Computed values

transition-state theory on r2SCAN+rVV10 (no better than guessing on published processes) gives the initial uptake of tetrakis(ethylmethylamido)hafnium with no inhibitor on a-Si3N4 with 4.3×10¹⁴ cm⁻² NH2 and 4.3×10¹⁴ cm⁻² NH versus a-SiO2 with 4.1×10¹⁴ cm⁻² OH (10 Pa precursor partial pressure) (remark: this method missed its lab check on sticking probabilities; first steps on ideal surfaces, not a film's selectivity; one patch of a glass that a learned potential made; the slab has a lower form; this approach missed its lab check on selectivity; uptake on SiO2 may be too high) a difference in log10 uptake rate between Si3N4 and SiO2 (150 °C, first minus second) of -0.3, a difference in log10 uptake rate between Si3N4 and SiO2 (250 °C, first minus second) of -1.7 and a difference in log10 uptake rate between Si3N4 and SiO2 (350 °C, first minus second) of -2.8.